Computed values

compound; system; theory; remark; ¹⁷O C_Q [MHz]; asymmetry parameter η of the electric field gradient tensor
amorphous InGaZnO4 with a low mass density of 4.75 g cm⁻³; "O atom (bonded to 2 In and 1 Ga; 3.98 Å from the defect) at interstitial H (charge +1; as a hydroxyl; nearest metals Zn at 2.4 Å, Ga at 2.5 Å, Ga at 2.6 Å, In at 2.8 Å and In at 3.0 Å)"; DFT-r2SCAN; "such values missed their lab check; a learned potential made the glass; includes a lasting rearrangement of the glass"; -5.12; 0.87